Calculated properties

formula; symmetry; system; functional; remark; result
Mg5CuO6; C2/m; Fe substituting for Cu, 1 in 4; r2SCAN meta-GGA; -; substitution energy -1.55 eV
AgSnInSe3; #63; -; DFT (PBEsol); without LO-TO splitting; highest zone-center phonon frequency 208 cm-1
Ti2PtSi2; P4/mbm; (100) surface, 9.3 Å film; HSE06 hybrid DFT; -; calculated band gap 0.00 eV
Sc9SbGe6; P-31m; far pair; HSE06 hybrid DFT; doubtful: it includes the strain energy of another functional's geometry; interaction energy of the pair (negative for attraction) 0.405 eV
ScVAsPO8; #8; -; HSE06 hybrid DFT; doubtful: it includes the strain energy of another functional's geometry; energy of mixing from ScVP2O8 and ScVAs2O8 in the C2/m structure 7.752 meV/atom
GaAl3P2Sb2; #8; -; r2SCAN meta-GGA; -; bulk modulus 68 GPa
Mg2PdSn2; -; (101) film, roughly 9 angstroms thick, using the ordered phase's crystallographic axes, outermost magnesium atoms replaced by indium; optB88-vdW; -; calculated band gap 0.00 eV
HfSn4S9Se; #8; -; HSEsol; doubtful; mean electron effective mass 0.77 m_e
europium(II) hydride(001) slab; #62; film 10.4 angstroms in thickness; r2SCAN meta-GGA; -; net magnetic moment 2.33 μB/atom
CdZn3Se2Te2(11-20) slab; #160; film 10.5 angstroms in thickness; HSE06 hybrid DFT; -; calculated band gap 2.32 eV
HoRh2B2C(100) slab; #139; film 3.7 angstroms in thickness; DFT (PBEsol); not the ground state; net magnetic moment 0.64 μB/atom
magnesium telluride; #166; Bi_Te, substituted fraction x = 1/14; MS-B86bl; doubtful: it includes the strain energy of another functional's geometry; substitution energy 2.62 eV
Ag2Cu4Al(11-20) slab; #160; film 6.8 angstroms in thickness; r2SCAN meta-GGA; -; work function 4.26 eV
Sr4Te3Se5; P1; -; MACE-MPA-0 (machine-learned potential); -; volume 32.7 Å³/atom
Zr2S3; #12; -; r2SCAN meta-GGA; -; density of states within about 0.4 eV of the Fermi level 0.415 states/eV per atom
CoTeBr; #12; -; rVV10; doubtful; mean electron effective mass 0.52 m_e